Computed values

At the HSE06 hybrid DFT level, C14H6CaCuN2O8 in P21/c shows a calculated direct band gap of 3.79 eV. According to r2SCAN meta-GGA, CaTa6Sn6 in P6/mmm has a reflectivity (450 nm) of 45 %, a reflectivity (550 nm) of 47 %, a reflectivity (633 nm) of 51 % and a reflectivity (650 nm) of 52 %.